Simulation summary

With r²SCAN shifted to the HSE06 gap, we obtain for BaO<sub>5</sub>PdY<sub>2</sub> (P4/mbm, tetragonal) a n(0) of 2.14, an electronic part of the relative permittivity (ε<sub>el</sub>) of 4.56, an index of refraction n for 589 nm light of 2.19, an optical anisotropy Δn in the long-wavelength limit of 0.082, a birefringence at 589 nm of 0.098 and an Abbe number of 29.

With r²SCAN+rVV10 shifted to the HSE06 gap, we obtain for Cl<sub>6</sub>ScU (C2/m, monoclinic) a n(0) of 1.93, an electronic part of the relative permittivity (ε<sub>el</sub>) of 3.71, an index of refraction n for 589 nm light of 2.48, an optical anisotropy Δn in the long-wavelength limit of 0.184, a birefringence at 589 nm of 0.870 and an E<sub>onset</sub> (direct absorption, α = 1/μm) of 2.00 eV.

Calculations on double perovskite LiO<sub>6</sub>OsPr<sub>2</sub> with r²SCAN shifted to the HSE06 gap yield a n(0) of 2.22, an electronic part of the relative permittivity (ε<sub>el</sub>) of 4.91, an index of refraction n for 589 nm light of 2.33, an optical anisotropy Δn in the long-wavelength limit of 0.075, a birefringence at 589 nm of 0.124 and an E<sub>onset</sub> (direct absorption, α = 1/μm) of 2.73 eV.

With r²SCAN shifted to the HSE06 gap, we obtain for ZrRuIrAl (F-43m) a n(0) of 5.55, an electronic part of the relative permittivity (ε<sub>el</sub>) of 30.8, an index of refraction n for 589 nm light of 5.06, an E<sub>onset</sub> (direct absorption, α = 1/μm) of 0.74 eV, a calculated onset–gap separation (E<sub>onset</sub> − E<sub>gap</sub>) of 0.05 eV and an E<sub>onset</sub> (direct absorption, α = 10/μm) of 0.90 eV.